DFT results

## beta-molybdenum trioxide
r2SCAN + spin-orbit coupling results
r2SCAN band gap with spin-orbit coupling: 2.13 eV
observed: MoO3 (α): band gap = 3.0 eV (approximate, reported values vary from 2.7 to 3.2 eV)

## BaMg4Au2 (space group P42/mnm)
r2SCAN results
formation energy from the elements: -0.52 eV/atom

## Pd5ZnAl6 (space group P2/m)
r2SCAN results
remark: metallic, and in good metals electrons carry most of the heat
Pugh's ratio B/G: 3.13
longitudinal wave velocity: 5.52 km s⁻¹
speed of sound (transverse waves): 2.61 km s⁻¹
average elastic wave velocity vm: 2.94 km s⁻¹
Debye temp.: 361 K
κ_min: 1.0 W/m-K

## MnV4Se8 (space group F-43m)
r2SCAN results
Bader partial charge averaged over Mn sites: 1.12 e
Bader partial charge averaged over V sites: 1.40 e
Bader partial charge averaged over Se sites: -0.84 e